Computed values

Task: estimate the PBEsol, Reuss's bound at 300 K result for cubic Os₃Ge₇ (osmium germanide) (space group Im-3m).
Answer: Reuss bulk modulus at 300 K by PBEsol 159.1 GPa

Task: estimate the PBEsol, Reuss's bound at 300 K result for ScZr5 (space group P-62m).
Answer: Reuss bulk modulus at 300 K by PBEsol 89.5 GPa

Q: What does PBEsol, Reuss's bound at 300 K give for YbAg4 (space group I4/m)?
A: The Reuss bulk modulus at 300 K by PBEsol is 78.9 GPa.

Q: What does PBEsol, Reuss's bound at 300 K give for orthorhombic nickel germanide (space group Pnma)?
A: The Reuss bulk modulus at 300 K by PBEsol is 145 GPa.

Q: What does PBEsol, Reuss's bound at 300 K give for tetragonal HoRu₂P₂ (holmium ruthenium phosphide) (space group I4/mmm)?
A: The Reuss bulk modulus at 300 K by PBEsol is 179 GPa.

Task: estimate the PBEsol, Reuss's bound at 300 K result for rhombohedral Lu-Ni-Zn compound Lu₂Ni₂Zn₁₅ (space group R-3m).
Answer: Reuss bulk modulus at 300 K by PBEsol 97.3 GPa

Q: What does PBEsol, Reuss's bound at 300 K give for hexagonal PbNbS₂ (lead niobium sulfide) (space group P6₃/mmc)?
A: The Reuss bulk modulus at 300 K by PBEsol is 75.4 GPa.

Q: What does PBEsol, Reuss's bound at 300 K give for tetragonal Tm-Ir-Hg-Cd compound Tm₄IrHg₂Cd (space group P4/mmm)?
A: The Reuss bulk modulus at 300 K by PBEsol is 87.5 GPa.

Task: estimate the PBEsol, Reuss's bound at 300 K result for trigonal Li-Cu-Zn compound LiCu₃Zn₂ (space group P-3m1).
Answer: Reuss bulk modulus at 300 K by PBEsol 100 GPa

Task: estimate the PBEsol, Reuss's bound at 300 K result for tetragonal CuGe₂P₂ (space group I4₁/amd).
Answer: Reuss bulk modulus at 300 K by PBEsol 83.9 GPa

Task: estimate the PBEsol, Reuss's bound at 300 K result for cubic Tb-Tl compound TbTl₇ (space group Fm-3m).
Answer: Reuss bulk modulus at 300 K by PBEsol 41.7 GPa

Task: estimate the PBEsol, Reuss's bound at 300 K result for tetragonal CsAgCl₂.
Answer: Reuss bulk modulus at 300 K by PBEsol 17 GPa